Simulation summary

With rev-vdW-DF2, we obtain for VPt$_{3}$Se$_{6}$Te$_{2}$ [P3m1] (uniaxial strain ∥ [11$\bar{2}$0]: -2%) a spin polarisation near the Fermi level of 44.30 %, a largest spin moment on one atom of 1.650 μB, an energy relative to the unstrained cell of 2.042 meV/atom and a uniaxial stress, positive in tension of -1.511 GPa.
Calculations on C$_{30}$H$_{20}$ [P$\bar{1}$] (pressurized to 2 GPa) with r2SCAN+D4 (remark: doubtful: the cell isn't fully relaxed) yield a mean electron mass of 2.53 m_e.